Simulation summary

| crystal | case | method | remark | result |
|---|---|---|---|---|
| an O vacancy near the interface of amorphous HfO2 on amorphous In3GaZn2O8 | 2.5 Å into the amorphous In3GaZn2O8 from interface 1, at a site bonded to 3 In + 1 Zn | HISS | one site in one model; a metastable level in HSE06; the glass itself may hold the carrier; the same calculation in HSE06 missed its lab check | thermodynamic charge-state transition energy (+1/0) measured from the valence band top of amorphous In3GaZn2O8 2.69 eV |
| H_i near the a-Al2O3/a-In3GaZn2O8 interface | 0.5 Å into the amorphous Al2O3 from interface 2, bonded to 1 O at charge +1, bonded to 1 In + 1 Zn at charge -1 | HISS | one site in one model; one charge is only metastable; its depth differs with its charge; the same calculation in HSE06 missed its lab check | thermodynamic charge-state transition energy (+1/0) measured from the valence band top of amorphous In3GaZn2O8 6.55 eV; thermodynamic charge-state transition energy (+1/-1) measured from the valence band top of amorphous In3GaZn2O8 4.07 eV |